crystal, system, method, remark, thermodynamic threshold (T = 0 K) [eV]
gas-phase dissociative ionization e⁻ + MnCp(NH2) → Mn(NH2)⁺ + Cp + 2 e⁻, -, CCSD(T)//ωB97X-D3(BJ), not checked against measurements, 10.64
gas-phase dissociative electron attachment e⁻ + P(NH2)(NHtBu)2 → P(NHtBu)2 + NH2⁻, -, r²SCAN-D4//ωB97X-D3(BJ), not checked against measurements, 2.62
"e + SbCl₃(THF) → SbCl₂(THF)⁻ + Cl (gas-phase dissociative attachment, anion as a weakly bound complex of fragments)", thf: tetrahydrofuran, r²SCAN-D4//ωB97X-D3(BJ), not checked against measurements, 1.72
the gas-phase dissociative ionization e⁻ + SbMe2(NEt2) → SbMe2 + NEt2⁺ (rearranged) + 2 e⁻, -, CCSD(T)//ωB97X-D3(BJ), not checked against measurements, 7.38
gas-phase dissociative electron attachment e⁻ + P(NH2)(NHtBu)2 → P(NH2)(NHtBu)⁻ + NHtBu, -, ωB97M-V//ωB97X-D3(BJ), not checked against measurements, 2.79
gas-phase dissociative electron attachment e⁻ + SeMe(OtBu) → Se(OtBu) + CH3⁻, -, r²SCAN-D4//ωB97X-D3(BJ), not checked against measurements, 2.43
dissociative ionization of gaseous SiH(NiPr₂) to SiH⁺ + NiPr₂ + 2e⁻ by electron impact, -, CCSD(T)//ωB97X-D3(BJ), not checked against measurements, 11.98
gas-phase ion-pair formation e⁻ + Ti(NMe2)(OH) → Ti(OH)⁻ + NMe2⁺ (rearranged) + e⁻, -, CCSD(T)//ωB97X-D3(BJ), not checked against measurements, 8.72
the gas-phase dissociative electron attachment e⁻ + Zr(NMe2)3(OSiH3) → Zr(NMe2)2(OSiH3) + NMe2⁻, -, B2GP-PLYP-D3(BJ)//ωB97X-D3(BJ), not checked against measurements, 3.42
gas-phase ion-pair formation e⁻ + GaMe2(NMe2) → GaMe2⁻ + NMe2⁺ (rearranged) + e⁻, -, PBE0-D3(BJ)//ωB97X-D3(BJ), not checked against measurements, 8.27
the gas-phase ion-pair formation e⁻ + Cu(acac)(thf) → Cu(acac)⁻ + THF⁺ + e⁻, "acac: acetylacetonato, thf: tetrahydrofuran", r²SCAN-D4//ωB97X-D3(BJ), not checked against measurements, 9.39
gas-phase dissociative ionization e⁻ + CrO2Et2 → Cr(O)Et2⁺ (rearranged) + O + 2 e⁻, -, CCSD(T)//ωB97X-D3(BJ), not checked against measurements; some of this molecule's thresholds have a large triples correction, 12.75
the gas-phase dissociative electron attachment e⁻ + Nb(O)Et3 → NbEt3 + O⁻, -, B2GP-PLYP-D3(BJ)//ωB97X-D3(BJ), not checked against measurements, 6.74
gas-phase dissociative ionization e⁻ + Ni(Me-amd)2 → Ni(Me-amd)⁺ + Me-amd + 2 e⁻, "Me-amd: N,N'-dimethylacetamidinato", r²SCAN-D4//ωB97X-D3(BJ), not checked against measurements, 9.92
gas-phase dissociative ionization e⁻ + CoH(cod) → Co(cod)⁺ + H + 2 e⁻, "cod: 1,5-cyclooctadiene", PBE0-D3(BJ)//ωB97X-D3(BJ), not checked against measurements; the double hybrid and the other functionals disagree; a ground state's spin is unsure, 7.86
e⁻ + Mg(OH)(hexafluoroacetylacetonate) → Mg(OH) + rearranged hexafluoroacetylacetonate⁺ + 2 e⁻ in the gas phase, hfac: hexafluoroacetylacetonato, PBE0-D3(BJ)//ωB97X-D3(BJ), not checked against measurements, 15.27
the gas-phase dissociative ionization e⁻ + Ti(MeCp)H3 → Ti(MeCp)H2⁺ (rearranged) + H + 2 e⁻, -, PBE0-D3(BJ)//ωB97X-D3(BJ), not checked against measurements, 8.46
gas-phase ion-pair formation e⁻ + YCl2(NEt2) → YCl(NEt2)⁺ (rearranged) + Cl⁻ + e⁻, -, PBE0-D3(BJ)//ωB97X-D3(BJ), not checked against measurements, 7.26
the gas-phase dissociative ionization e⁻ + ZnCl2(NHMe2) → ZnCl(NHMe2) + Cl⁺ + 2 e⁻, -, CCSD(T)//ωB97X-D3(BJ), not checked against measurements, 17.63
gas-phase dissociative electron attachment e⁻ + Si(GeH3)(NMe2)3 → Si(GeH3)(NMe2)2⁻ + NMe2, -, PBE0-D3(BJ)//ωB97X-D3(BJ), not checked against measurements, 2.51
gas-phase ion-pair formation e⁻ + MoCl5(OSiMe3) → MoCl4(OSiMe3)⁺ + Cl⁻ + e⁻, -, r²SCAN-D4//ωB97X-D3(BJ), not checked against measurements, 6.32
gas-phase dissociative ionization e⁻ + MnCp(CO)(OH2) → Mn(CO)(OH2) + Cp⁺ + 2 e⁻, -, PBE0-D3(BJ)//ωB97X-D3(BJ), not checked against measurements; a ground state's spin is unsure, 11.71
gas-phase dissociative ionization e⁻ + Ir(NMe2)2 → Ir(NMe2) + NMe2⁺ (rearranged) + 2 e⁻, -, B2GP-PLYP-D3(BJ)//ωB97X-D3(BJ), not checked against measurements, 9.26
dissociative electron capture by Cr(CO)₄(PF₃) in the gas phase giving Cr(CO)₄ + PF₃⁻, -, PBE0-D3(BJ)//ωB97X-D3(BJ), not checked against measurements, 1.84